DFT results

At the r²SCAN level, BiNi4In4Sb3 in P-43m, #215 shows a D(E) averaged from about 0.4 eV below to about 0.4 eV above E_F of 0.398 states/eV per atom, a maximum zone-centre vibrational frequency of the computational cell of 182.9 cm-1 and an E_mix (ref. InNiSb and InNiBi, both F-43m) of 2.721 meV/atom.

According to LDA, CoPdO2 delafossite has a ΔH_f of -1.2 eV per atom.

According to Hartree-Fock, WSrCa2O6 in C2/m, #12 (remark: without LO-TO splitting) has a highest phonon wavenumber at q = 0 (without LO–TO splitting) of 899 cm-1.

At the PBEsol level, ZnPbSn2SeTe3 in Amm2, #38 shows a theoretical band gap of 0.0 eV.

According to r²SCAN, Li2BaSnO4 in I-42m (on the lattice of Li2BaGeO4) (remark: without LO-TO splitting) has a highest phonon wavenumber at q = 0 (without LO–TO splitting) of 665 cm-1.

According to PBEsol, Tl2CaI4 in C2/m, #12 (at a pressure of 1 GPa) has a static ε_r of 13.

At the PBEsol level, AgFrO2 in Cmcm, #63 shows a mean clamped-ion dielectric constant of 4.180 and a long-wavelength refractive index n_∞ averaged over polarisation directions of 2.045.

According to rSCAN, AlTa4Ge in I422, #97 has a D(E) averaged from about 0.2 eV below to about 0.2 eV above E_F of 0.555 states/eV per atom.